Simulation summary

r2SCAN predicts that Pb4BaS5 in I4/m has an optical dielectric constant calculated with r2SCAN of 10.72.

r2SCAN gives Na2MgTiS4 in I-4 an optical dielectric constant calculated with r2SCAN of 4.01.